We ran EAM (force field) on NiMoAl10 (P312, trigonal) (-1.5% (0001) biaxial strain) and found that its elastic strain energy is 3.650 meV/atom and its ⟨σ∥⟩ (tension positive) is -2.463 GPa.